Tl2SrSb4Si4O20 (P-31m)
functional: HSE06 hybrid DFT
computed band gap E$_g$: 4.03 eV

Y$_2$LiS$_3$ (C2/m)
functional: r2SCAN meta-GGA
computed band gap E$_g$: 0.00 eV